Computed values

Compound	Space group	Theory	Calculated bandgap energy [eV]
CS2V2	P-3m1	r²SCAN+rVV10	0.0
F12GeS2	Pnnm	HSE	7.2